DFT results

compound, case, theory, remark, result
"oxygen interstitial (O_i) in low-density amorphous InGaZnO₄, density 4.75 g/cc", "at a site where it rests at charge 0 as a peroxide ion, with O bonded to Ga at 1.90 Å, Ga at 1.95 Å, and O bonded to Zn at 2.07 Å, In at 2.33 Å", HISS, "a learned potential made the glass; not checked against measurements, and a related check on crystals missed; a single hole may be bound too weakly; one site in one model", defect correlation energy U_eff -0.23 eV
amorphous indium gallium oxide with an atomic In:Ga ratio of 1:5, "O atom (bonded to 3 Ga at 1.84 to 1.98 Å) (the 4th highest in coupling of 4 such), defect-free, quenched sample 1", r²SCAN, such values missed their lab check; a learned potential made the glass, ¹⁷O quadrupole coupling constant (C_Q) 5.36 MHz; asymmetry η_Q of the quadrupole coupling tensor 0.46
bare C54-TiSi2(001), "O atom (bonded to H and C, and to Ti of the surface) of intact adsorbed hexafluoroacetylacetone (enol), coverage 0.64 per nm²", r²SCAN ΔSCF on r²SCAN+rVV10 geometries, "its lab check passed, but had no case like this; the thin slab distorts; the surface is metastable, as it has a lower form", "O 1s BE (vs. E_F, one-point calibration to experiment) 534.25 eV"
PF₃ on Pt(111), -, detailed balance with unit sticking on optB88-vdW//rev-vdW-DF2, the same calculation in rev-vdW-DF2 missed its lab check on binding energies, log10(k_d/s⁻¹) for desorption at 200 °C -0.6; log10(k_d/s⁻¹) for desorption at 300 °C 2.4; log10(k_d/s⁻¹) for desorption at 400 °C 4.4
In in place of one Mo atom 3.1 Å below the Si-terminated tetragonal MoSi2(112) surface, -, RPBE on rescaled rev-vdW-DF2 geometries, "the same calculation in rev-vdW-DF2 missed its lab check on pure metals; metastable, as a structure with a displaced host atom lies lower", "E_form(In_Mo) with respect to InH₃(g) − 3/2 H₂(g) and solid Mo 2.32 eV; solute segregation energy (zero at the corresponding site 5.0 Å deep, negative where this site is more stable) -0.59 eV"
breakdown of P(CH₃)₂ already adsorbed on copper (111) into PCH₃* and CH₃*, -, r²SCAN+rVV10//rev-vdW-DF2, the same calculation in rev-vdW-DF2 missed its lab check, E_a from the adsorbed reactant 1.25 eV
substitutional vanadium at the Hf site in free-standing monolayer 1T-HfS₂, -, HSE06, such values missed their lab check, E(0/-1) - E_VBM 0.69 eV; E_CBM - E(0/-1) 1.49 eV; position of the 0/-1 defect transition level relative to E_vac -6.36 eV; E(-1/-2) - E_VBM 2.22 eV; E_CBM - E(-1/-2) -0.04 eV; position of the -1/-2 defect transition level relative to E_vac -4.83 eV
solid Al(C13H35N3Si3)Cl (C13H35N3Si3 has SMILES C[Si](C)(C)[N-]CCN(CC[N-][Si](C)(C)C)[Si](C)(C)C), "molecular crystal, space group P21/c, 4 formula units per primitive cell", rev-vdW-DF2, -, average Al–Cl bond length 2.177 Å; average Al–N bond length 1.892 Å; shortest intermolecular d(Cl···H) 2.72 Å; shortest intermolecular H···H distance 2.12 Å; shortest intermolecular d(Si···H) 3.17 Å